Calculated properties

When an O atom (bonded to 2 Ga and 1 Zn at 1.82 to 1.95 Å) in amorphous In-Ga-Zn-O (In:Ga:Zn = 1:3:6) (defect-free, quenched sample 4) is calculated with LAK on r2SCAN geometries (remark: such values missed their lab check; a learned potential made the glass), the NQCC C_Q for ¹⁷O is 5.25 MHz.

We ran r2SCAN meta-GGA on an O atom (bonded to 3 In and 1 Zn; 3.83 Å from the defect) at interstitial H (charge +1; as a hydroxyl; nearest metals Ga at 2.4 Å, In at 2.5 Å, Zn at 2.6 Å, In at 2.6 Å and Zn at 3.0 Å) in amorphous In-Ga-Zn oxide (In:Ga:Zn = 2:1:1) (remark: such values missed their lab check; a learned potential made the glass) and found that its NQCC C_Q for ¹⁷O is -2.30 MHz and its asymmetry parameter η of the electric field gradient tensor is 0.28.

When an O atom (of a hydroxyl; neighbours Zn at 1.98 Å (which has 4 O), Zn at 2.10 Å (5 O), Zn at 2.14 Å (5 O); H at 0.986 Å; 0.99 Å from the defect) at interstitial H (charge -1; as a hydroxyl; nearest metals Zn at 2.3 Å, Zn at 2.6 Å, Zn at 2.6 Å, Zn at 2.6 Å and Zn at 2.7 Å) in amorphous In-Zn-O with In:Zn = 1:2 is calculated with HSE06 on r2SCAN geometries (remark: such values missed their lab check; a learned potential made the glass; it may ionize in a larger cell; metals trap two of the electrons, and in HSE06 such forms are almost never as stable as charge +1; the sign means little, as η is near 1), the NQCC C_Q for ¹⁷O is -5.06 MHz and the asymmetry parameter η of the electric field gradient tensor is 0.94.

When an O atom (bonded to 1 In, 1 Ga and 1 Zn at 1.82 to 2.05 Å) in InGaZnO4 (amorphous, quench rate = 3 K/ps) (defect-free, quenched sample 7) is calculated with r2SCAN meta-GGA (remark: such values missed their lab check; a learned potential made the glass), the NQCC C_Q for ¹⁷O is 4.76 MHz and the asymmetry parameter η of the electric field gradient tensor is 0.42.

When an O atom (bonded to 2 In and 1 Ga; 3.92 Å from the defect) at interstitial H (charge +1; as a hydroxyl; nearest metals Zn at 2.2 Å, Ga at 2.4 Å, In at 2.5 Å, In at 2.8 Å and In at 2.9 Å) in amorphous In-Ga-Zn-O (In:Ga:Zn = 5:1:3) is calculated with LAK on r2SCAN geometries (remark: such values missed their lab check; a learned potential made the glass; the sign means little, as η is near 1), the NQCC C_Q for ¹⁷O is 3.36 MHz.

We ran HSE06 on r2SCAN geometries on an O atom (bonded to 4 In at 2.14 to 2.28 Å) in amorphous In-Ga-Zn oxide (In:Ga:Zn = 10:1:1) (defect-free, quenched sample 4) (remark: such values missed their lab check; a learned potential made the glass) and found that its NQCC C_Q for ¹⁷O is -2.43 MHz.

We ran HSE06 on r2SCAN geometries on an O atom (bonded to 2 Ga and 1 Zn; 3.54 Å from the defect) at an O vacancy (charge 0; the missing O was bonded to 2 Ga and 1 Zn; nearest metals Ga at 1.5 Å, Ga at 1.8 Å, Zn at 2.7 Å, Ga at 3.4 Å and Zn at 3.5 Å) in amorphous In-Ga-Zn-O (In:Ga:Zn = 1:3:2) (remark: such values missed their lab check; a learned potential made the glass) and found that its NQCC C_Q for ¹⁷O is 4.64 MHz.

We ran HSE06 on r2SCAN geometries on an O atom (bonded to 2 In and 1 Ga at 1.85 to 2.23 Å) in amorphous In-Ga-O with In:Ga = 1:1 (defect-free, quenched sample 3) (remark: such values missed their lab check; a learned potential made the glass) and found that its NQCC C_Q for ¹⁷O is -4.51 MHz.

When an O atom (bonded to 1 In and 2 Zn; 2.82 Å from the defect) at an O vacancy holding two H (charge 0; as two H on metals; the missing O was bonded to 2 In and 1 Zn; nearest metals Zn at 1.9 Å, In at 2.0 Å, In at 2.1 Å, In at 3.1 Å and In at 3.4 Å) in amorphous In-Zn oxide (In:Zn = 1:1) is calculated with HSE06 on r2SCAN geometries (remark: such values missed their lab check; a learned potential made the glass; includes a lasting rearrangement of the glass), the NQCC C_Q for ¹⁷O is 4.17 MHz.

We ran LAK on r2SCAN geometries on an O atom (bonded to 1 Ga and 3 Zn; 3.46 Å from the defect) at interstitial H (charge -1; as a hydroxyl; nearest metals Ga at 2.3 Å, Zn at 2.3 Å, Zn at 2.4 Å, Zn at 2.6 Å and Zn at 2.7 Å) in amorphous Ga-Zn-O with Ga:Zn = 1:2 (remark: such values missed their lab check; a learned potential made the glass; metals trap two of the electrons, and in HSE06 such forms are almost never as stable as charge +1; includes a lasting rearrangement of the glass) and found that its NQCC C_Q for ¹⁷O is -1.33 MHz.

When an O atom (bonded to 1 In and 2 Zn at 1.88 to 2.06 Å) in amorphous In-Ga-Zn-O (In:Ga:Zn = 1:1:2) (defect-free, quenched sample 3) is calculated with r2SCAN meta-GGA (remark: such values missed their lab check; a learned potential made the glass), the NQCC C_Q for ¹⁷O is 3.96 MHz and the asymmetry parameter η of the electric field gradient tensor is 0.64.

We ran LAK on r2SCAN geometries on an O atom (bonded to 2 In and 1 Ga; 2.93 Å from the defect) at interstitial H (charge +1; as a hydroxyl; nearest metals Ga at 2.5 Å, In at 2.7 Å, Ga at 2.9 Å, Ga at 3.2 Å and In at 3.2 Å) in amorphous In-Ga-O with In:Ga = 3:1 (remark: such values missed their lab check; a learned potential made the glass) and found that its NQCC C_Q for ¹⁷O is 4.82 MHz.

We ran r2SCAN with semicore states on an O atom (bonded to 3 Ga at 1.91 to 1.97 Å) in amorphous In-Ga-Zn-O (In:Ga:Zn = 2:2:1) (defect-free, quenched sample 5) (remark: such values missed their lab check; a learned potential made the glass) and found that its NQCC C_Q for ¹⁷O is 4.84 MHz.

We ran LAK on r2SCAN geometries on an O atom (bonded to 1 In and 3 Zn; 2.77 Å from the defect) at interstitial H (charge +1; as a hydroxyl; nearest metals Zn at 2.5 Å, Zn at 2.5 Å, Zn at 2.6 Å, Zn at 2.6 Å and Zn at 2.6 Å) in amorphous In-Zn-O with In:Zn = 1:3 (remark: such values missed their lab check; a learned potential made the glass; includes a lasting rearrangement of the glass; the sign means little, as η is near 1) and found that its NQCC C_Q for ¹⁷O is -1.74 MHz.

When an O atom (bonded to 1 In, 2 Ga and 1 Zn; 2.72 Å from the defect) at interstitial H (charge -1; as a hydroxyl; nearest metals In at 2.5 Å, In at 2.6 Å, In at 2.6 Å, Ga at 2.9 Å and In at 3.0 Å) in amorphous In-Ga-Zn oxide (In:Ga:Zn = 1:2:1) is calculated with HSE06 on r2SCAN geometries (remark: such values missed their lab check; a learned potential made the glass; it may ionize in a larger cell; metals trap two of the electrons, and in HSE06 such forms are almost never as stable as charge +1; includes a lasting rearrangement of the glass), the NQCC C_Q for ¹⁷O is 3.30 MHz.

When an O atom (bonded to 3 In and 1 Zn; 3.73 Å from the defect) at an O vacancy holding one H (charge -1; as H on metal; the missing O was bonded to 3 In and 1 Zn; nearest metals In at 1.9 Å, In at 2.2 Å, In at 2.2 Å, In at 2.4 Å and Zn at 2.9 Å) in amorphous In-Ga-Zn-O (In:Ga:Zn = 4:2:3) is calculated with LAK on r2SCAN geometries (remark: such values missed their lab check; a learned potential made the glass; it may ionize in a larger cell; metals trap two of the electrons, and in HSE06 such forms are almost never as stable as charge +1), the NQCC C_Q for ¹⁷O is -1.62 MHz.

We ran LAK on r2SCAN geometries on an O atom (bonded to 2 Ga and 1 Zn; 2.79 Å from the defect) at an O vacancy holding two H (charge 0; as two H on metals; the missing O was bonded to 3 Ga; nearest metals Ga at 1.6 Å, Ga at 2.2 Å, Ga at 3.1 Å, Zn at 3.2 Å and Ga at 3.3 Å) in amorphous Ga-Zn oxide (Ga:Zn = 2:1) (remark: such values missed their lab check; a learned potential made the glass) and found that its NQCC C_Q for ¹⁷O is 4.54 MHz.